PBE run on (100)-oriented PbFCl-type YOCl surface, 7.8 Å thick layer finished: mean NN distance = 2.409 angstrom, film thickness (nucleus to nucleus) = 6.098 angstrom, minimum nearest-neighbour distance = 2.158 angstrom